Calculated properties

wurtzite Al0.75Sc0.25N with zirconium substituted on 6.25% of cation sites and a compensating cation-vacancy concentration of 2.08% of cation sites, (0001)-oriented film at 0% biaxial strain, single Al32Sc12Zr3N48 special quasirandom structure; r²SCAN+rVV10 (remark: this method missed its lab check); square of the thickness-mode electromechanical coupling factor kt 19.8 %
wz-AlN:Mg,W with 12.5% Mg and 4.17% W as percentages of all cation sites, fully relaxed, single Al40Mg6W2N48 SQS; HSE06 hybrid DFT (remark: the same calculation in r2SCAN+rVV10 missed its lab check); square of the thickness-mode electromechanical coupling factor kt 10.8 %
wz-AlN:Zn,W with 12.5% Zn and 4.17% W as percentages of all cation sites, fully relaxed, single Al40Zn6W2N48 SQS; r2SCAN meta-GGA (remark: the same calculation in r2SCAN+rVV10 missed its lab check); square of the thickness-mode electromechanical coupling factor kt 6.5 %
wurtzite AlN with silicon substituted on 6.25% of cation sites and a compensating cation-vacancy concentration of 2.08% of cation sites, (0001)-oriented film at +1% biaxial strain, single Al44Si3N48 special quasirandom structure; r2SCAN meta-GGA (remark: the same calculation in r2SCAN+rVV10 missed its lab check); square of the thickness-mode electromechanical coupling factor kt 8.5 %
wurtzite AlN with Sc on 8.33% of the cation sites, stress-free, one quasi-random Al44Sc4N48 cell; r²SCAN+rVV10 (remark: this method missed its lab check); square of the thickness-mode electromechanical coupling factor kt 9.5 %
wz-AlN:Zn,Ti with 8.33% Zn and 8.33% Ti as percentages of all cation sites, (0001)-oriented film at +1% biaxial strain, single Al40Zn4Ti4N48 special quasirandom structure; r2SCAN meta-GGA (remark: the same calculation in r2SCAN+rVV10 missed its lab check); square of the thickness-mode electromechanical coupling factor kt 10.3 %
wurtzite AlN with Li on 4.17% of the cation sites and Hf on 8.33% of the cation sites, stress-free, one quasi-random Al42Hf4Li2N48 cell; HSE06 hybrid DFT (remark: the same calculation in r2SCAN+rVV10 missed its lab check); square of the thickness-mode electromechanical coupling factor kt 10.8 %
wurtzite GaN with Sc on 33.3% of the cation sites, with the dopants confined to every second basal plane, stress-free, Ga32Sc16N48 cell; r2SCAN meta-GGA (remark: not checked against measurements); square of the thickness-mode electromechanical coupling factor kt 5.0 %
wurtzite Al0.75Sc0.25N doped with 8.33% B on the cation sites, (0001)-oriented film at 0% biaxial strain, single Al32Sc12B4N48 special quasirandom structure; r2SCAN meta-GGA (remark: the same calculation in r2SCAN+rVV10 missed its lab check); square of the thickness-mode electromechanical coupling factor kt 14.8 %
wz-GaN:Be,Si with 25% Be and 25% Si as percentages of all cation sites, fully relaxed, single Ga24Be12Si12N48 SQS; HSE06 hybrid DFT (remark: not checked against measurements); square of the thickness-mode electromechanical coupling factor kt 0.7 %
wz-AlN:Mg,Ti with 8.33% Mg and 8.33% Ti as percentages of all cation sites, fully relaxed, single Al40Mg4Ti4N48 SQS; r2SCAN meta-GGA (remark: the same calculation in r2SCAN+rVV10 missed its lab check); square of the thickness-mode electromechanical coupling factor kt 9.4 %
wurtzite Al0.83Sc0.17N doped with 50% Ga on the cation sites, fully relaxed, single Ga24Al16Sc8N48 SQS; DFT-LDA (remark: the same calculation in r2SCAN+rVV10 missed its lab check); square of the thickness-mode electromechanical coupling factor kt 6.7 %
wz-GaN:Be,Ti with 16.7% Be and 16.7% Ti as percentages of all cation sites, fully relaxed, single Ga32Be8Ti8N48 SQS; r²SCAN+rVV10 (remark: not checked against measurements); square of the thickness-mode electromechanical coupling factor kt 3.6 %
wurtzite Al0.67Sc0.33N alloyed with Ca at 4.17% of the metal sites and O at 4.17% of the non-metal sites, fully relaxed, single Al30Sc16Ca2N46O2 SQS; r2SCAN meta-GGA (remark: the same calculation in r2SCAN+rVV10 missed its lab check); square of the thickness-mode electromechanical coupling factor kt 24.8 %
wurtzite GaN doped with 33.3% La on the cation sites, (0001)-oriented film at 0% biaxial strain, single Ga32La16N48 special quasirandom structure; r²SCAN+rVV10 (remark: not checked against measurements); square of the thickness-mode electromechanical coupling factor kt 2.9 %
wz-AlN:Mg,Ta with 25% Mg and 12.5% Ta as percentages of all cation sites, (0001)-oriented film at +1% biaxial strain, single Al30Mg12Ta6N48 special quasirandom structure; DFT (PBEsol) (remark: the same calculation in r2SCAN+rVV10 missed its lab check); square of the thickness-mode electromechanical coupling factor kt 24.0 %
wurtzite AlN doped with 33.3% Sc on the cation sites, (0001)-oriented film at +3% biaxial strain, single Al32Sc16N48 special quasirandom structure; r2SCAN meta-GGA (remark: the same calculation in r2SCAN+rVV10 missed its lab check; functionals disagree widely); square of the thickness-mode electromechanical coupling factor kt 38.2 %
wurtzite GaN doped with 8.33% In on the cation sites, fully relaxed, single Ga44In4N48 SQS; r²SCAN+rVV10 (remark: not checked against measurements); square of the thickness-mode electromechanical coupling factor kt 1.9 %
wurtzite Al0.75Sc0.25N alloyed with Zn at 4.17% of the metal sites and O at 4.17% of the non-metal sites, fully relaxed, single Al34Sc12Zn2N46O2 SQS; r²SCAN+rVV10 (remark: this method missed its lab check); square of the thickness-mode electromechanical coupling factor kt 16.1 %
wurtzite GaN doped with 16.7% Sb on the cation sites, fully relaxed, single Ga40Sb8N48 SQS; DFT (PBEsol) (remark: not checked against measurements; the gap is narrow, which makes responses unsure); square of the thickness-mode electromechanical coupling factor kt 0.0 %
wz-AlN:Mg,Si with 8.33% Mg and 8.33% Si as percentages of all cation sites, (0001)-oriented film at +2% biaxial strain, single Al40Mg4Si4N48 special quasirandom structure; DFT-LDA (remark: the same calculation in r2SCAN+rVV10 missed its lab check); square of the thickness-mode electromechanical coupling factor kt 14.3 %
wz-GaN:Mg,Si with 25% Mg and 25% Si as percentages of all cation sites, fully relaxed, single Ga24Mg12Si12N48 SQS; r2SCAN meta-GGA (remark: not checked against measurements); square of the thickness-mode electromechanical coupling factor kt 3.3 %
wurtzite GaN doped with 16.7% La on the cation sites, (0001)-oriented film at -1% biaxial strain, single Ga40La8N48 special quasirandom structure; r2SCAN meta-GGA (remark: not checked against measurements); square of the thickness-mode electromechanical coupling factor kt 1.3 %
wz-AlN:Ca,Zr with 16.7% Ca and 16.7% Zr as percentages of all cation sites, (0001)-oriented film at +3% biaxial strain, single Al32Ca8Zr8N48 special quasirandom structure; r2SCAN meta-GGA (remark: the same calculation in r2SCAN+rVV10 missed its lab check); square of the thickness-mode electromechanical coupling factor kt 21.0 %
wurtzite ZnO with Na on 25% of the cation sites and Ga on 25% of the cation sites, stress-free, one quasi-random Zn24Na12Ga12O48 cell; HSE06 hybrid DFT (remark: not checked against measurements); square of the thickness-mode electromechanical coupling factor kt 9.7 %
wurtzite ZnO doped with 66.7% Mg on the cation sites, (0001)-oriented film at 0% biaxial strain, single Mg32Zn16O48 special quasirandom structure; r2SCAN meta-GGA (remark: not checked against measurements); square of the thickness-mode electromechanical coupling factor kt 18.9 %
wurtzite AlN doped with 16.7% Sc on the cation sites, (0001)-oriented film at -1% biaxial strain, single Al40Sc8N48 special quasirandom structure; r²SCAN+rVV10 (remark: this method missed its lab check); square of the thickness-mode electromechanical coupling factor kt 9.2 %
wz-AlN:Zn,Zr with 16.7% Zn and 16.7% Zr as percentages of all cation sites, (0001)-oriented film at +2% biaxial strain, single Al32Zn8Zr8N48 special quasirandom structure; DFT-LDA (remark: the same calculation in r2SCAN+rVV10 missed its lab check); square of the thickness-mode electromechanical coupling factor kt 22.2 %
Sc-substituted wurtzite GaN (25% of all cation sites) with substitution limited to every second c-plane cation layer, relaxed lattice, Ga36Sc12N48 simulation cell; r2SCAN meta-GGA (remark: not checked against measurements); square of the thickness-mode electromechanical coupling factor kt 3.9 %
wurtzite GaN doped with 33.3% In on the cation sites, fully relaxed, single Ga32In16N48 SQS; r2SCAN meta-GGA (remark: not checked against measurements); square of the thickness-mode electromechanical coupling factor kt 2.4 %
wurtzite Al0.67Sc0.33N doped with 4.17% Gd on the cation sites, fully relaxed, single Al30Sc16Gd2N48 SQS; HSE06 hybrid DFT (remark: the same calculation in r2SCAN+rVV10 missed its lab check); square of the thickness-mode electromechanical coupling factor kt 22.1 %
wurtzite ZnO doped with 25% Cd on the cation sites, fully relaxed, single Zn36Cd12O48 SQS; DFT (PBEsol) (remark: not checked against measurements; the gap is narrow, which makes responses unsure); square of the thickness-mode electromechanical coupling factor kt 8.3 %